First-principles data

| compound | symmetry | system | functional | specific surface energy [J m⁻²] |
|---|---|---|---|---|
| ZrN | P63/mmc | (10-10) surface, 5.5 Å film | LDA | 2.51 |